Calculated properties

Formula  Space group  Theory  Remark  ω_max(Γ) [cm⁻¹]
CaAl2C2  P-3m1, No. 164  PET-OMat-S+D3(BJ) (machine-learned potential)  without LO-TO splitting  592